Within DFT (r2SCAN), ZnSe2O5 (zinc diselenite) (space group Pbcn) is found to have a rms displacement at 298 K (O, a) of 0.112 Å, a rms displacement at 298 K (O, b) of 0.102 Å and a rms displacement at 298 K (O, c) of 0.121 Å.
MgSeO4 (magnesium selenate) (space group Cmce) was studied in DFT (r2SCAN), where its rms displacement at 298 K (O, a) equals 0.118 Å, its rms displacement at 298 K (O, b) equals 0.104 Å and its rms displacement at 298 K (O, c) equals 0.094 Å.
Within r2SCAN+rVV10, Sr2Ca2BiSbO (space group I4mm) is found to have a rms displacement at 298 K (Sr, c) of 0.106 Å, a rms displacement at 298 K (Sr, perpendicular to c) of 0.100 Å, a rms displacement at 298 K (Ca, c) of 0.098 Å, a rms displacement at 298 K (Ca, perpendicular to c) of 0.089 Å, a rms displacement at 298 K (Bi, c) of 0.089 Å and a rms displacement at 298 K (Bi, perpendicular to c) of 0.091 Å.
Within r2SCAN+U, Ca5Pb9MnSi9O33 (space group P-6) is found to have a rms displacement at 298 K (Si, c) of 0.076 Å, a rms displacement at 298 K (Si, perpendicular to c) of 0.088 Å, a rms displacement at 298 K (O, c) of 0.107 Å and a rms displacement at 298 K (O, perpendicular to c) of 0.133 Å.